Formula	System	Theory	Remark	Length of the O-Si bond anchoring it to the surface prior to recoil [Å]	O-H bond length within the group (before the kick) [Å]	Initial net Bader charge of the group [e]	pre-kick Bader charge of the kicked O [e]	Mean partial charge from Bader analysis on the silicon attached to it before momentum transfer [e]
a-SiO2 surface at a free OH coverage of 1.4 per nm²	recoil ejection of OH from the surface, kick along the outward normal to the group OH as a whole, which has 1 O-Si bond to the surface and whose O lies 0.11 Å below the highest atom, 1.45 nm² cell at 0 K	DFT (r2SCAN)	a learned potential made the glass	1.62	0.96	-0.79	-1.44	3.21